First-principles data

Q: What does r²SCAN+rVV10 give for AlMe3 adsorbed on α-cristobalite SiO2(101) with 4.9 single silanols per nm² (non-dissociative adsorption, θ = 0.61 nm⁻²) (remark: this method missed its lab check; counts from the monomer, though the vapour can be largely dimers)?
A: The energy of adsorption, negative when adsorption is favorable is -1.14 eV.

Task: estimate the r²SCAN on r²SCAN+rVV10 geometries result for a surface Zr atom (bonded to 6 O, and to Cl of the adsorbate; 0.9 Å below the adsorbate-free surface's top heavy atom) beside the adsorbed product of the step MoO2Cl2 → MoO2Cl* + Cl* on bare (-111) surface of monoclinic ZrO2 (adsorption density 0.75 nm⁻²) (remark: the product may have lower forms).
Answer: ground-state Bader charge of Zr 2.65 e and Bader charge of Zr with the core hole (hole charge included) 2.68 e

Task: estimate the PBE0-D3(BJ)//ωB97X-D3(BJ) result for the gas-phase dissociative electron attachment e⁻ + MoOCl(OiPr) → MoCl(OiPr)⁻ + O (remark: not checked against measurements).
Answer: thermochemical reaction threshold ΔE(0 K) 5.06 eV

Task: estimate the r²SCAN+rVV10 result for the removal of one surface atom as GaF3(g) on rearranged form of fluorinated β-Ga2O3(010), with terminal F and bridging F, after replacing 4.4 O per nm² by 2 F each (cell area 1.37 nm²) (remark: not checked against measurements; a rebuilt layer, which a real surface needn't reach; an upper bound).
Answer: minimum removal energy over the sites sampled, any ligands coming from the surface 4.17 eV

Q: What does r²SCAN+rVV10 give for Ba-doped polar orthorhombic HfO2 (Pca2₁) with Ba on 3.12% of cation sites and charge-compensating vacancies on 1.56% of O sites ((111) thin film under -3% epitaxial strain, equal biaxial, one Hf31BaO63 SQS supercell, single-domain, Cartesian 1 along the longest lattice vector of the polar cell, 3 along +P with fluorite as the zero of polarization) (remark: not checked against measurements)?
A: The piezoelectric strain coefficient d33,f of a clamped thin film, normal to the film plane is -3.77 pm/V.

Q: What does rev-vdW-DF2 give for ruthenium cluster (n = 5) on a bare alpha-phase Al2O3(0001) substrate (without surface reaction) (remark: the same calculation in r2SCAN+rVV10 missed its lab check; the flat form isn't level)?
A: The energy of the heaped or upright form less the flat-lying form is -0.32 eV.

Q: What does RPBE give for pseudomorphic palladium on zirconium (0001) (remark: the same calculation in r2SCAN+rVV10 missed its lab check on wetting; the slab's magnetism may be an artefact)?
A: The cohesive energy per atom of the first monolayer on the substrate, including film–substrate bonding, vs. free atoms (positive = bound) is 4.25 eV and the energy change per atom on swapping the first monolayer with the substrate's outermost layer is 0.51 eV.

Q: What does HSE06 on r²SCAN geometries give for an O atom (bonded to 1 In, 1 Ga and 1 Zn; 3.21 Å from the defect) at interstitial H (charge -1; as H on metal; nearest metals In at 1.8 Å, Zn at 2.2 Å, Zn at 2.9 Å, Zn at 2.9 Å and Ga at 3.1 Å) in amorphous In-Ga-Zn-O (In:Ga:Zn = 1:3:2) (remark: such values missed their lab check; a learned potential made the glass; usually not the lowest form at this charge; includes a lasting rearrangement of the glass)?
A: The C_Q (e²qQ/h) of ¹⁷O is 5.56 MHz.

Q: What does r²SCAN give for an unsaturated bond on a Ge atom bonded to three O atoms, close to the interface of GeO2 on Ge(001) (3.7 Å into the amorphous GeO2 from interface 2, total charge 0, reaction: Ge-H + HF → Ge-F + H2) (remark: one path at one site in one model; only H's modes are counted; not checked against measurements)?
A: The zero-point energy correction to the forward activation energy, with hydrogen is -0.129 eV, the ZPE correction to the forward barrier (D) is -0.091 eV, the zero-point energy correction to the reverse barrier for hydrogen is 0.052 eV, the zero-point energy correction to the reverse barrier for deuterium is 0.037 eV, the ΔZPE of reaction for H is -0.181 eV and the change in reaction energy due to zero-point energy, deuterated is -0.128 eV.

Task: estimate the r²SCAN result for O at an interstitial site in low-density amorphous InGaZnO4, ρ = 5.24 g cm⁻³ (at a site where it rests at charge 0 as a peroxide ion, with O bonded to Ga at 1.99 Å, In at 2.21 Å, and O bonded to Zn at 2.07 Å, In at 2.25 Å, Zn at 2.29 Å) (remark: a learned potential made the glass; not checked against measurements, and a related check on crystals missed; a single hole may be bound too weakly; one site in one model; includes a lasting rearrangement of the glass; a lower form of another sort isn't counted; the holes would rather be in the valence band).
Answer: charge-state transition level (1−/2−) under the CBM 1.49 eV and charge-state transition level (1−/2−) referenced to the VBM -0.14 eV

Task: estimate the LAK + Boltzmann transport with a constant mean free path result for Nb3S6Sn (P6322) (r²SCAN geometry) (remark: the same calculation in r2SCAN missed its lab check; so anisotropic that a polycrystal's value can lie far from the mean).
Answer: ordinary R_H at 295 K (H ∥ a, low-field limit, negative if electron-like) 8.49 ×10⁻¹⁰ m³/C, low-field ordinary R_H (295 K, H ∥ c) 15.8 ×10⁻¹⁰ m³/C and directional mean of the ordinary Hall coefficient for ω_cτ ≪ 1 at 295 K (R_H < 0 for electrons) 10.9 ×10⁻¹⁰ m³/C

Q: What does ωB97X-D3(BJ) give for the pre-reaction complex of the gas-phase ligand exchange Ga(CH3)3 + AlI3 → Ga(CH3)2I + Al(CH3)I2 (spin-zero state)?
A: The entropy difference ΔS vs. free reactants (298 K, 1 bar) is -148.4 J/(mol K) and the sum of Hirshfeld atomic charges Σq over the fragment from reactant 1 is 0.30 e.

Q: What does HSE06 on r²SCAN geometries give for an O atom (bonded to 1 In, 2 Ga and 1 Zn at 1.95 to 2.16 Å) in amorphous In-Ga-Zn oxide (In:Ga:Zn = 1:2:1) (defect-free, quenched sample 3) (remark: such values missed their lab check; a learned potential made the glass)?
A: The C_Q (e²qQ/h) of ¹⁷O is 2.47 MHz.

Task: estimate the CCSD(T)//ωB97X-D3(BJ) result for dissociative electron capture by gaseous SiF3(OH) to give SiF2(OH)⁻ and atomic fluorine (remark: not checked against measurements).
Answer: thermochemical reaction threshold ΔE(0 K) 5.07 eV

Task: estimate the ωB97M-V//ωB97X-D3(BJ) result for the gas-phase dissociative ionization e⁻ + TeO2Br → TeOBr⁺ + O + 2 e⁻ (remark: not checked against measurements).
Answer: thermochemical reaction threshold ΔE(0 K) 11.36 eV

Task: estimate the CCSD(T)//ωB97X-D3(BJ) result for the reaction Ge(O)H2(g) + e⁻ → GeH2⁺(g, loosely bound complex) + O(g) + 2e⁻ (remark: not checked against measurements).
Answer: thermochemical reaction threshold ΔE(0 K) 13.52 eV